At the PET-OMat-S (machine-learned potential) level, hexagonal SrCuAg [P6̄m2] shows a lowest optical phonon at the zone centre (negative if imaginary) of 85.69 cm⁻¹.
At the SevenNet-0 (machine-learned potential) level, orthorhombic Ca₂Rh₃Ni₂B₄ [Fmmm] shows a lowest optical phonon at the zone centre (negative if imaginary) of 75.62 cm⁻¹.
According to HSE06 hybrid DFT, monoclinic Y₂Ge₂O₇ [C2/m] (+2% biaxial strain in the (001) plane, other dimensions held) (remark: doubtful: two programs disagree under PBEsol) has a lowest optical phonon at the zone centre (negative if imaginary) of 71.68 cm⁻¹.
According to SevenNet-0 (machine-learned potential), trigonal NaInSnF₆ [P312] (+1% biaxial strain in the (0001) plane, other dimensions held) has a lowest optical phonon at the zone centre (negative if imaginary) of 40.34 cm⁻¹.
At the r2SCAN meta-GGA level, Cd4Hg4S7Se [P3m1] shows a lowest optical phonon at the zone centre (negative if imaginary) of 14.86 cm⁻¹.
At the PET-OMAD-S+D3(BJ) (machine-learned potential) level, scrutinyite (PbO₂) shows a lowest optical phonon at the zone centre (negative if imaginary) of 69.14 cm⁻¹.
According to DFT (PBEsol), monoclinic Cd₃Sn₃Se₂Te₄ [C2/m] (on the lattice of Pb3Sn3Se2Te4) has a lowest optical phonon at the zone centre (negative if imaginary) of -71.04 cm⁻¹.
At the PET-OMat-S (machine-learned potential) level, Ga3P2As [I-4m2] shows a lowest optical phonon at the zone centre (negative if imaginary) of 80.26 cm⁻¹.
At the DFT (PBEsol) level, monoclinic Rb₂CaThTe₄ [P2/m] shows a lowest optical phonon at the zone centre (negative if imaginary) of 42.26 cm⁻¹, a mean electronic relative permittivity of 6.053 and a long-wavelength refractive index (mean over directions) of 2.460.
According to rev-vdW-DF2, LiSnP [P3m1] has a lowest optical phonon at the zone centre (negative if imaginary) of 184.5 cm⁻¹.
At the DFT (PBEsol) level, tetragonal SrW₂Si₂C [P4/mmm] shows a lowest optical phonon at the zone centre (negative if imaginary) of 129.8 cm⁻¹, a resistivity from phonons at 300 K (in the basal plane) of 31.35 μΩ cm, a resistivity from phonons at 300 K (along c) of 115.6 μΩ cm, an electron-phonon coupling constant λ of 0.548 and an electrons' mean free path at 300 K of 4.540 nm.
At the PET-OMat-S+D3(BJ) (machine-learned potential) level, rhombohedral Li₂HfCl₆ [R3̄] shows a lowest optical phonon at the zone centre (negative if imaginary) of 87.64 cm⁻¹.
At the r2SCAN meta-GGA level, wurtzite BP (+0.8% uniaxial strain along [11-20]) shows a lowest optical phonon at the zone centre (negative if imaginary) of 224.0 cm⁻¹.
At the PET-MAD-S 1.6 (machine-learned potential) level, tetragonal HfTi₂Ga [P4/mmm] shows a lowest optical phonon at the zone centre (negative if imaginary) of 145.8 cm⁻¹.
At the DFT (PBEsol) level, Ba2CaSe3 [P-3m1] shows a lowest optical phonon at the zone centre (negative if imaginary) of 63.48 cm⁻¹, a mean electronic relative permittivity of 5.715, a mean lattice thermal conductivity at 300 K of 3.449 W/(m K), a lattice thermal conductivity across the c axis at 300 K of 3.487 W/(m K), a lattice thermal conductivity along the c axis at 300 K of 3.372 W/(m K) and a mean lattice thermal conductivity at 300 K with a single isotope of each element of 3.513 W/(m K).
According to PET-OMat-S (machine-learned potential), rhombohedral In₅N₃As₂ [R3̄m] has a lowest optical phonon at the zone centre (negative if imaginary) of 47.70 cm⁻¹.
At the HSE06 hybrid DFT level, trigonal MgLaPt₂Al₂ [P3̄m1] shows a lowest optical phonon at the zone centre (negative if imaginary) of 68.32 cm⁻¹.
At the DFT (PBEsol) level, monoclinic ordered In₀.₄Sc₀.₆N [C2/m] shows a lowest optical phonon at the zone centre (negative if imaginary) of 128.7 cm⁻¹, a mean electronic relative permittivity of 9.574 and a long-wavelength refractive index (mean over directions) of 3.094.
According to optB88-vdW, monoclinic CO₂ [C2/c] has a lowest optical phonon at the zone centre (negative if imaginary) of -33.12 cm⁻¹.
According to r2SCAN meta-GGA, monoclinic GaAl₂N₂P [Cm] (-1.2% biaxial strain in the (100) plane) has a lowest optical phonon at the zone centre (negative if imaginary) of 169.3 cm⁻¹.
According to r2SCAN meta-GGA, cubic IrPt₃Si₈ [Pm3̄m] has a lowest optical phonon at the zone centre (negative if imaginary) of 106.4 cm⁻¹.
According to PET-OMAD-S (machine-learned potential), IrRhPt10 [I4/mmm] (+1.5% biaxial strain in the (001) plane) has a lowest optical phonon at the zone centre (negative if imaginary) of 55.95 cm⁻¹.
According to r2SCAN meta-GGA, rhombohedral CdNiC₂O₆ [R3̄] (+2% biaxial strain in the (0001) plane) has a lowest optical phonon at the zone centre (negative if imaginary) of 135.7 cm⁻¹.
At the DFT (PBEsol) level, NaBa2TlI6 [R3] shows a lowest optical phonon at the zone centre (negative if imaginary) of 22.46 cm⁻¹, a mean electronic relative permittivity of 3.777, a long-wavelength refractive index (mean over directions) of 1.944 and a birefringence (extraordinary less ordinary index) of -0.019.